At the r2SCAN+rVV10 level, the etch step (*Si)GeH3 + *Si-H → *Si + *Si + GeH4(g) (GeH4 leaving, with a neighbour's H; once the site has reacted with 2 H2) on (100) surface of Si0.5Ge0.5 in the 2×1 reconstruction with one H at each end of every dimer (initial d(Ge-H) = 1.53, 1.53, 1.54 Å and d(Ge-Si) = 2.39 Å at the reacting Ge, 2.39 Å bond broken, cell area 1.22 nm²) (remark: one random arrangement of the alloy) shows an out-of-plane dipole change per cell at the transition state (relative to the surface before reaction, positive outwards) of 0.03 e Å, a Hirshfeld partial charge on the reacting germanium in the transition state of 0.21 e and a Hirshfeld partial charge on the reacting hydrogen in the transition state of -0.08 e.

According to r2SCAN+rVV10, the etch step (*O)2SiF2 + HF(g) + NH3(g) → (*O)SiF3 + *OH + NH3(g) (HF breaking the Si-O back bond, with NH3 as the proton's relay) on F-terminated α-quartz SiO2(0001) (9.7 F/nm²) (cell area 1.44 nm²) has a shift in the out-of-plane dipole per cell relative to the pre-step surface (positive toward vacuum, after reaction and loss of any volatile product) of -0.04 e Å.